Sn$_{2}$LaBi$_{3}$Pb$_{2}$O$_{12}$ (R3, #146) by HSE06 (remark: doubtful: it includes the strain energy of another functional's geometry) -> energy of mixing from SnBi2PbO6 and SnLa2PbO6 in the R3 structure -21.35 meV/atom